rutile TiO2 with 1 Be for Ti and 2 Ta for Ti in 8 formula units, lowest arrangement found, stress-free, space group Cm, the ideal rutile cell's axes a ≤ b by PBEsol on r2SCAN+rVV10 geometries (remark: not checked against measurements; the rutile cell is partly reconstructed) -> mean Born effective charge of Be along a 2.37 e, mean Born effective charge of Be along b 1.83 e, mean Born effective charge of Be along c 2.63 e, mean Born effective charge of O along a -2.73 e, mean Born effective charge of O along b -2.88 e, mean Born effective charge of O along c -3.17 e
rock-salt-structured MgO with Mg-site Be substitution (4 in 16 f.u.), one quasi-random cell, (111) film clamped to the lattice of VN, space group P1, pseudocubic axes a ≤ b ≤ c by PBEsol on r2SCAN+rVV10 geometries (remark: not checked against measurements; for one orientation of the dopants) -> mean Born effective charge of Be along a 1.90 e, mean Born effective charge of Be along b 1.90 e, mean Born effective charge of Be along c 1.82 e, mean Born effective charge of Mg along a 1.97 e, mean Born effective charge of Mg along b 1.96 e, mean Born effective charge of Mg along c 1.98 e
rock-salt-structured MgO with Mg-site Be substitution (4 in 16 f.u.), +1% biaxially strained (001) film modeled by one SQS, P1 space group, pseudocubic axes chosen so that a ≤ b by PBEsol on r2SCAN+rVV10 geometries (remark: not checked against measurements) -> mean Born effective charge of Be along a 1.84 e, mean Born effective charge of Be along b 1.86 e, mean Born effective charge of Be along c 1.83 e, mean Born effective charge of Mg along a 1.98 e, mean Born effective charge of Mg along b 1.98 e, mean Born effective charge of Mg along c 1.98 e